Formula	Symmetry	System	Functional	Workfunction [eV]
Y2IrNi	#11	(010) surface, 8.1 Å thick film	HSE06 hybrid DFT	3.29
Fe4RhPd4	#139	(110) surface, 11.2 Å thick film	DFT (PBEsol)	4.66
LaRhNiSnAs	#129	(100) surface, 8.6 Å thick film	vdW-DF-cx	3.78
Sr3ZnIn	#63	(001) surface, 11.3 Å thick film	DFT (PBEsol)	2.91
NbFeNi2	#139	(100) surface, 5.4 Å thick film	PBEsol+SOC	4.48
Hf3Te2	#139	atomically thin sheet, number of layers: 3	HISS	4.08
Mg4Y5Zn	#123	(110) surface, 10.3 Å thick film	HSE12	3.59
RhBi2	P21/c	(001) surface, 12.3 Å film	DFT (PBEsol)	4.26